HSE06 + SOC predicts that electrons in LaCuW2O8 (P-1) has an absolute Seebeck coefficient S(T = 300 K) at doping level N = 1e+18 cm⁻³ of -621 μV K⁻¹, an absolute Seebeck coefficient S(T = 300 K) at doping level N = 1e+19 cm⁻³ of -423 μV K⁻¹, an absolute Seebeck coefficient S(T = 300 K) at doping level N = 1e+20 cm⁻³ of -229 μV K⁻¹ and an absolute Seebeck coefficient S(T = 300 K) at doping level N = 1e+21 cm⁻³ of -70 μV K⁻¹.
HSE06 + SOC gives electrons in cotunnite HfO₂ an absolute Seebeck coefficient S(T = 300 K) at doping level N = 1e+18 cm⁻³ of -482 μV K⁻¹, an absolute Seebeck coefficient S(T = 300 K) at doping level N = 1e+19 cm⁻³ of -286 μV K⁻¹, an absolute Seebeck coefficient S(T = 300 K) at doping level N = 1e+20 cm⁻³ of -112 μV K⁻¹ and an absolute Seebeck coefficient S(T = 300 K) at doping level N = 1e+21 cm⁻³ of -25 μV K⁻¹.
r²SCAN + SOC gives holes in rhombohedral BaCa₆O(PO₄)₄ (R3̄m) (remark: The holes are so heavy that they may hop rather than move in bands, which the calculation assumes) an absolute Seebeck coefficient S(T = 300 K) at doping level N = 1e+18 cm⁻³ of 812 μV K⁻¹, an absolute Seebeck coefficient S(T = 300 K) at doping level N = 1e+19 cm⁻³ of 614 μV K⁻¹, an absolute Seebeck coefficient S(T = 300 K) at doping level N = 1e+20 cm⁻³ of 415 μV K⁻¹ and an absolute Seebeck coefficient S(T = 300 K) at doping level N = 1e+21 cm⁻³ of 210 μV K⁻¹.
r²SCAN + SOC predicts that electrons in rhombohedral Zn₂InSbO₆ (R3) has an absolute Seebeck coefficient S(T = 300 K) at doping level N = 1e+18 cm⁻³ of -306 μV K⁻¹, an absolute Seebeck coefficient S(T = 300 K) at doping level N = 1e+19 cm⁻³ of -130 μV K⁻¹ and an absolute Seebeck coefficient S(T = 300 K) at doping level N = 1e+20 cm⁻³ of -34 μV K⁻¹.